formula; symmetry; system; functional; density of states within about 0.4 eV of the Fermi energy [states/eV per atom]
LaPd6Bi; P4/mmm; neutral Pd interstitial, 32-atom cell; PBEsol; 0.393
InNbTi2; Fm-3m; Pb-on-In substitution (Pb_In), 1 in 8; PBEsol; 0.930
Hf5IrNi2; Fmmm; -; r2SCAN; 0.924
LaP2Pt2Sr; P63/mmc; -; HISS; 0.202